diamond-cubic Ge (space group Fd-3m), B on Ge's site next to interstitial F, at the measured lattice, charge 0, Cs symmetry, atom: the defect's F, with 1 B and 1 Ge as neighbours | r²SCAN | valence angle ∠(B–F–Ge) 166 deg